{"compound": "C6H5I2N", "space_group": "P212121", "system": "-1% biaxial strain in the (010) plane", "method": "HSE06+D3(BJ)", "remark": "doubtful", "electron effective mass m* [m_0]": 2.38}
{"compound": "KTi2NbO6", "space_group": "C2/m", "method": "r2SCAN meta-GGA", "electron effective mass m* [m_0]": 1.29}
{"compound": "ordered Sn0.2Ge0.8Te", "space_group": "Cm", "system": "-2% uniaxial strain along [100]", "method": "DFT-LDA", "remark": "doubtful", "electron effective mass m* [m_0]": 0.14}
{"compound": "scandium indium aluminum nitride Sc3InAlN5", "space_group": "R3m", "method": "LAK", "electron effective mass m* [m_0]": 0.52}
{"compound": "aluminum scandium oxide Al3ScO6", "space_group": "R-3", "method": "LAK", "electron effective mass m* [m_0]": 0.48}
{"compound": "C6H17BiN2O5", "space_group": "P-1", "method": "r2SCAN meta-GGA", "electron effective mass m* [m_0]": 1.77}
{"compound": "Cu3CoC6N6", "space_group": "P-31m", "system": "on the lattice of CoAg3C6N6", "method": "revTPSS", "electron effective mass m* [m_0]": 2.40}
{"compound": "HgB2C8N8", "space_group": "P-3m1", "system": "at 1.5 GPa", "method": "HLE16", "electron effective mass m* [m_0]": 1.43}
{"compound": "CH4N2Se", "space_group": "P-421m", "system": "+2% biaxial strain in the (001) plane", "method": "HSE06+D3", "electron effective mass m* [m_0]": 1.87}
{"compound": "AlAgSiTe4", "space_group": "I-4", "method": "HSE06 hybrid DFT", "electron effective mass m* [m_0]": 0.47}
{"compound": "SrGeN2O8", "space_group": "C2/m", "method": "HSE06 hybrid DFT", "electron effective mass m* [m_0]": 0.65}
{"compound": "CFN", "space_group": "Pmmn", "method": "DFT-LDA", "electron effective mass m* [m_0]": 1.31}
{"compound": "LaCa3NP2", "space_group": "Immm", "method": "TASK", "electron effective mass m* [m_0]": 0.40}
{"compound": "SnAt2", "space_group": "P63mc", "method": "mBJ+SOC", "electron effective mass m* [m_0]": 0.19}
{"compound": "C2H6Zn", "space_group": "P21/c", "system": "at 2 GPa", "method": "rVV10", "electron effective mass m* [m_0]": 1.24}
{"compound": "caesium hexafluoroaluminate (Cs3AlF6)", "space_group": "I4/mmm", "method": "DFT (PBEsol)", "electron effective mass m* [m_0]": 0.45}
{"compound": "C17H22B10", "space_group": "P-1", "system": "at 1 GPa", "method": "r2SCAN+D3(BJ)-ATM", "remark": "doubtful: the cell isn't fully relaxed", "electron effective mass m* [m_0]": 4.13}
{"compound": "mercurous sulphate (Hg2SO4)", "space_group": "P2/c", "method": "r2SCAN+D3(BJ)", "electron effective mass m* [m_0]": 0.38}
{"compound": "Cd2GeSe4", "space_group": "I-42m", "method": "DFT (PBEsol)", "electron effective mass m* [m_0]": 0.15}
{"compound": "Hf4O4TeS3", "space_group": "Amm2", "method": "rev-vdW-DF2", "remark": "doubtful", "electron effective mass m* [m_0]": 0.38}
{"compound": "C3H3IO2", "space_group": "Cmce", "system": "at 0.5 GPa", "method": "r2SCAN+rVV10", "electron effective mass m* [m_0]": 1.84}
{"compound": "post-perovskite PtCaO3", "method": "r2SCAN meta-GGA", "electron effective mass m* [m_0]": 1.08}
{"compound": "yttrium oxytelluride (Y2O2Te)", "space_group": "I4/mmm", "method": "DFT-LDA", "electron effective mass m* [m_0]": 1.94}
{"compound": "strontium calcium hafnium oxide SrCaHf2O6", "space_group": "Pmn21", "method": "r2SCAN meta-GGA", "electron effective mass m* [m_0]": 0.78}